First-principles data

## monoclinic MgMn₄O₈ in No. 5, nitrogen at the oxygen position (site 4 of 4), 1 out of 16
GGA-PBEsol results
substitution energy: 3.25 eV